| Formula | Symmetry | System | Method | Result |
|---|---|---|---|---|
| Pb₂HfTiO₆ | No. 99 | initial space group P4mm | DFT (PBE) | softest optical mode frequency at q = 0 (negative if unstable) 42.68 1/cm; mean high-frequency relative permittivity 6.268 |
| hexagonal Na3Sb | P63/mmc | +1.6% biaxial strain in the (0001) plane | DFT (PBE) | softest optical mode frequency at q = 0 (negative if unstable) 43.32 1/cm |
| ordered TlBr₀.₅I₀.₅ | No. 123 | - | DFT (PBE) | softest optical mode frequency at q = 0 (negative if unstable) 11.37 1/cm; mean high-frequency relative permittivity 6.228 |
| Ni₃Cu₃Sn₂ | No. 166 | - | MACE-MPA-0 (machine-learned potential) | softest optical mode frequency at q = 0 (negative if unstable) 57.23 1/cm |